First-principles data

Na3GaS3 (P21/c), (10-2) surface by DFT (r2SCAN) -> surface energy per unit area 0.32 J/m2
orthorhombic Y4HgSe2(130) surface (Cmcm) by r²SCAN+rVV10 -> surface energy per unit area 0.94 J/m2
cubic In7AlSb8(100) surface (F-43m) by r²SCAN+rVV10 -> surface energy per unit area 0.69 J/m2
rhombohedral Pd20Sb7(11-20) surface (R-3) by r²SCAN+rVV10 -> surface energy per unit area 1.53 J/m2